compound	system	theory	remark	result
gas-phase reaction Ru(chd)(CO)2 + Si(OOH)(OSiH3)3 → RuH(OOSi(OSiH3)3)(chd)(CO)2	second reactant: a molecular model of a hydroperoxide; surface modeled: silica; chd: 1,3-cyclohexadiene	PBE0-D3(BJ)//ωB97X-D3(BJ)	not checked against measurements	activation enthalpy at 298 K (from separated reactants, singlet path) 49.3 kJ/mol
homogeneous gas reaction in which TiBr4 and SiH(CH3)3 swap ligands to yield TiHBr3 and SiBr(CH3)3	-	r2SCAN-D4//ωB97X-D3(BJ)	not checked against measurements	activation enthalpy at 298 K (from separated reactants, singlet path) 93.5 kJ/mol
gas-phase reaction ZrF4 + H2S → ZrF3(SH) + HF	-	ωB97M(2)//PBE0-D3(BJ)	not checked against measurements; the saddle lies below the separated products; the barrier from the reactants' complex may be much higher	activation enthalpy at 298 K (one step, from separated reactants) 56.2 kJ/mol
the gas-phase reaction RhCp(CO)2 + H2 → RhH(CO)2 + CpH	-	CCSD(T)//PBE0-D3(BJ)	not checked against measurements; the saddle lies below the separated products; oxidative addition wasn't searched	activation enthalpy at 298 K (one step, from separated reactants) 160.7 kJ/mol
the gas-phase reaction AsF3 + H2O → AsF2(OH) + HF	-	CCSD(T)//PBE0-D3(BJ)	not checked against measurements; the barrier from the reactants' complex may be much higher	activation enthalpy at 298 K (one step, from separated reactants) 81.5 kJ/mol
gas-phase ligand exchange SiH3N(CH3)2 + SiH3N(CH3)2 → SiH2(N(CH3)2)2 + SiH4	-	r2SCAN-D4//ωB97X-D3(BJ)	not checked against measurements	activation enthalpy at 298 K (from separated reactants, singlet path) 61.5 kJ/mol
protolytic ligand substitution of MoF6(g) with CH3CH(CH3)OH(g) that produces Mo(CH3CH(CH3)O)F5(g) and releases HF(g)	-	PBE0-D3(BJ)//ωB97X-D3(BJ)	the same calculation in ωB97M-V missed its lab check on activation energies	activation enthalpy at 298 K (from separated reactants, singlet path) 35.9 kJ/mol
the gas-phase oxidative addition Rh(CH2CHCH2)(CO) + Si2H6 → Rh(CH2CHCH2)(SiH3)2(CO)	-	CCSD(T)//ωB97X-D3(BJ)	the same calculation in ωB97M-V missed its lab check on activation energies; its basis overbinds saddles with such heavy atoms, so the barrier is probably too low	activation enthalpy at 298 K (from separated reactants, singlet path) -130.3 kJ/mol
gas-phase reaction SeH(NHtBu) → Se + tBuNH2	-	ωB97M-V//PBE0-D3(BJ)	not checked against measurements; the products need a change of spin	activation enthalpy at 298 K (one step) 145.1 kJ/mol; Gibbs energy of activation at 298 K and 1 bar (one step) 145 kJ/mol; Gibbs energy of activation at 500 K and 1 bar (one step) 146 kJ/mol; Gibbs energy of activation at 700 K and 1 bar (one step) 147 kJ/mol
the gas-phase oxygen transfer Ru(tmm)(CO)2 + N2O → RuO(tmm)(CO)2 + N2	tmm: trimethylenemethane	ωB97M-V//ωB97X-D3(BJ)	this method missed its lab check on activation energies	activation enthalpy at 298 K (from separated reactants, singlet path) 115.9 kJ/mol
gas-phase reaction B(OEt)3 + H2O → B(OH)(OEt)2 + EtOH	-	ωB97M(2)//PBE0-D3(BJ)	not checked against measurements; the barrier from the reactants' complex may be much higher	activation enthalpy at 298 K (one step, from separated reactants) 94.7 kJ/mol
gas-phase reaction BHCl2 → BCl + HCl	-	optB88-vdW//PBE0-D3(BJ)	the same calculation in ωB97M-V missed its lab check on main-group barriers; the saddle lies below the separated products	activation enthalpy at 298 K (one step) 325.0 kJ/mol
homogeneous gas-phase protolytic reaction between SnCl2 and HCOOH producing Sn(HCOO)Cl and HCl	-	r2SCAN-D4//ωB97X-D3(BJ)	the same calculation in ωB97M-V missed its lab check on activation energies; the saddle lies below the separated products	activation enthalpy at 298 K (from separated reactants, singlet path) -6.3 kJ/mol
protolytic ligand substitution of WCl5(g) with CH3CH(CH3)OH(g) that produces W(CH3CH(CH3)O)Cl4(g) and releases HCl(g)	-	PBE0-D3(BJ)//ωB97X-D3(BJ)	the same calculation in ωB97M-V missed its lab check on activation energies; strong spin-orbit coupling is left out	activation enthalpy at 298 K (from separated reactants, doublet path) -22.3 kJ/mol
homogeneous gas-phase protolytic reaction between SiCl(CH3)3 and N2H4 producing Si(CH3)3(NHNH2) and HCl	-	PW6B95-D3(BJ)//ωB97X-D3(BJ)	the same calculation in ωB97M-V missed its lab check on activation energies	activation enthalpy at 298 K (from separated reactants, singlet path) 69.3 kJ/mol
gas-phase reaction Ir(Me-amd)3 + H2O → Ir(OH)(Me-amd)2 + HMe-amd	Me-amd: N,N'-dimethylacetamidinato	ωB97M-V//PBE0-D3(BJ)	not checked against measurements; the saddle lies below the separated products; the barrier from the reactants' complex may be much higher	activation enthalpy at 298 K (one step, from separated reactants) 51.1 kJ/mol; Gibbs energy of activation at 298 K and 1 bar (one step, from separated reactants) 108 kJ/mol; Gibbs energy of activation at 500 K and 1 bar (one step, from separated reactants) 144 kJ/mol; Gibbs energy of activation at 700 K and 1 bar (one step, from separated reactants) 180 kJ/mol
the gas-phase protolysis SiH3N(CH3)2 + HCOOH → SiH2(N(CH3)2)(OCHO) + H2	-	PBE0-D3(BJ)//ωB97X-D3(BJ)	the same calculation in ωB97M-V missed its lab check on activation energies	activation enthalpy at 298 K (from separated reactants, singlet path) 70.4 kJ/mol
protolytic ligand substitution of TiF4(g) with (CH3)3CNH2(g) that produces Ti((CH3)3CNH)F3(g) and releases HF(g)	-	r2SCAN-D4//ωB97X-D3(BJ)	the same calculation in ωB97M-V missed its lab check on activation energies; the saddle lies below the separated products	activation enthalpy at 298 K (from separated reactants, singlet path) 54.7 kJ/mol
gas-phase reaction PH2Et → PH3 + C2H4	-	PBE0-D3(BJ)	not checked against measurements	activation enthalpy at 298 K (one step) 284.3 kJ/mol; activation entropy at 298 K and 1 bar (one step) 4 J/(mol K)
gas-phase reaction SiH2(NMe2)2 + NH3 → SiH(NH2)(NMe2)2 + H2	-	ωB97M(2)//PBE0-D3(BJ)	not checked against measurements; the barrier from the reactants' complex may be much higher	activation enthalpy at 298 K (one step, from separated reactants) 146.3 kJ/mol
gas-phase reaction Te(OEt)2 + H2O → Te(OH)(OEt) + EtOH	-	PBE0-D3(BJ)	not checked against measurements; the barrier from the reactants' complex may be much higher	activation enthalpy at 298 K (one step, from separated reactants) 47.3 kJ/mol; activation entropy at 298 K and 1 bar (one step, from separated reactants) -153 J/(mol K)
gas-phase reaction Ge(NEt2)4 + H2S → Ge(NEt2)3(SH) + HNEt2	-	r2SCAN-D4//PBE0-D3(BJ)	not checked against measurements; a lower saddle may have been missed; the barrier from the reactants' complex may be much higher	activation enthalpy at 298 K (one step, from separated reactants) 85.4 kJ/mol
gas-phase oxidative addition Ru(chd)(CO)2 + CH4 → RuH(CH3)(chd)(CO)2	chd: 1,3-cyclohexadiene	ωB97M-V//ωB97X-D3(BJ)	this method missed its lab check on activation energies	activation enthalpy at 298 K (from separated reactants, singlet path) 56.9 kJ/mol
gas-phase reaction AlH(CH3)2 → Al(CH3) + CH4	-	r2SCAN-D4//PBE0-D3(BJ)	the same calculation in ωB97M-V missed its lab check on main-group barriers	activation enthalpy at 298 K (one step) 287.8 kJ/mol
gas-phase reaction Nb(OEt)5 → Nb(OH)(OEt)4 + C2H4	-	ωB97M(2)//PBE0-D3(BJ)	not checked against measurements	activation enthalpy at 298 K (one step) 254.9 kJ/mol
gas-phase reaction HfCpCl3 + cyclo[OSiH2OSiH2OSiH2] → Hf(OSiH2OSiH2OSiH2(cyclo[CHCHCHCHCH]))Cl3	second reactant: a molecular model of a siloxane ring of three Si; surface modeled: silica	r2SCAN-D4//ωB97X-D3(BJ)	not checked against measurements	activation enthalpy at 298 K (from separated reactants, singlet path) 168.4 kJ/mol
gas-phase reaction BMe2(O2CH) → BHMe2 + CO2	-	CCSD(T)//PBE0-D3(BJ)	not checked against measurements	activation enthalpy at 298 K (one step) 147.5 kJ/mol
gas-phase reaction HfI4 + Si(OOH)(OSiH3)3 → Hf(OOSi(OSiH3)3)I3 + HI	second reactant: a molecular model of a hydroperoxide; surface modeled: silica	PW6B95-D3(BJ)//ωB97X-D3(BJ)	not checked against measurements; another of the model's groups binds in the highest saddle, which may lie too low	activation enthalpy at 298 K (from separated reactants, singlet path) -33.1 kJ/mol
gas-phase reaction B(iBu)3 → BH(iBu)2 + Me2C=CH2	-	ωB97M-V	this method missed its lab check; the saddle lies below the separated products	activation enthalpy at 298 K (one step) 115.4 kJ/mol; Gibbs energy of activation at 298 K and 1 bar (one step) 118 kJ/mol; Gibbs energy of activation at 500 K and 1 bar (one step) 119 kJ/mol; Gibbs energy of activation at 700 K and 1 bar (one step) 120 kJ/mol; activation entropy at 298 K and 1 bar (one step) -9 J/(mol K)
gas-phase abstraction pathway from SiHCl3 + H to SiHCl2 + HCl	-	PBE0-D3(BJ)//ωB97X-D3(BJ)	the same calculation in ωB97M-V missed its lab check on activation energies	activation enthalpy at 298 K (from separated reactants, doublet path) 60.2 kJ/mol
gas-phase reaction Si(iPr)(OMe)3 → SiH(OMe)3 + propene	-	CCSD(T)//PBE0-D3(BJ)	not checked against measurements	activation enthalpy at 298 K (one step) 349.9 kJ/mol
homogeneous gas-phase protolytic reaction between AlH(CH3)2 and CH3OH producing Al(CH3O)(CH3)2 and H2	-	PBE0-D3(BJ)//ωB97X-D3(BJ)	the same calculation in ωB97M-V missed its lab check on activation energies	activation enthalpy at 298 K (from separated reactants, singlet path) -42.2 kJ/mol